DFT results

When polar orthorhombic (Pca21) Hf0.5Zr0.5O2 with Ba on 3.12% of the cation sites and compensating vacancies on 1.56% of the O sites (stress-free, one quasi-random Zr16Hf15BaO63 cell) is calculated with r2SCAN meta-GGA (remark: not checked against measurements), the Hill bulk modulus is 197 GPa and the Hill shear modulus is 104 GPa.
We ran r2SCAN+rVV10 on polar orthorhombic (Pca21) ZrO2 with uncompensated vacancies on 4.69% of the O sites (stress-free, Zr32O61 cell) (remark: not checked against measurements) and found that its Hill bulk modulus is 196 GPa and its Hill shear modulus is 104 GPa.
We ran r2SCAN meta-GGA on polar orthorhombic (Pca21) HfO2 with La on 3.12% of the cation sites, Sc on 3.12% of the cation sites and compensating vacancies on 1.56% of the O sites (stress-free, one quasi-random Hf30LaScO63 cell) (remark: not checked against measurements) and found that its Hill bulk modulus is 209 GPa and its Hill shear modulus is 109 GPa.
When polar orthorhombic (Pca21) Hf0.5Zr0.5O2 with La on 12.5% of the cation sites and W on 6.25% of the cation sites (stress-free, one quasi-random Hf13Zr13La4W2O64 cell) is calculated with r2SCAN meta-GGA (remark: not checked against measurements), the Hill bulk modulus is 140 GPa and the Hill shear modulus is 73 GPa.
When cation-anion co-doped m-ZrO2 (P21/c), Sc on 3.12% of cation sites, Cl on 1.56% of anion sites (stress-free, one quasi-random Zr31ScO63Cl cell) is calculated with r2SCAN+rVV10 (remark: not checked against measurements), the Hill bulk modulus is 169 GPa and the Hill shear modulus is 95 GPa.
When polar orthorhombic (Pca21) Hf0.5Zr0.5O2 with Mg on 3.12% of the cation sites and W on 3.12% of the cation sites (stress-free, one quasi-random Hf15Zr15MgWO64 cell) is calculated with HSE06 hybrid DFT (remark: not checked against measurements), the Hill bulk modulus is 193 GPa and the Hill shear modulus is 107 GPa.
We ran r2SCAN meta-GGA on polar orthorhombic (Pca21) HfO2 with Sb on 18.8% of the cation sites and compensating vacancies on 4.69% of the O sites (stress-free, one quasi-random Hf26Sb6O61 cell) (remark: not checked against measurements) and found that its Hill bulk modulus is 144 GPa and its Hill shear modulus is 78 GPa.
When the polar Pca2₁ phase of ZrO2 with 12.5 cat.% Al and F on 6.25% of anion sites (stress-free, one quasi-random Zr28Al4O60F4 cell) is calculated with r2SCAN meta-GGA (remark: not checked against measurements; the polar phase is strongly distorted; a more distorted form of the stress-free polar phase is lower; uncertain, as one strain is very soft), the Hill bulk modulus is 161 GPa and the Hill shear modulus is 57 GPa.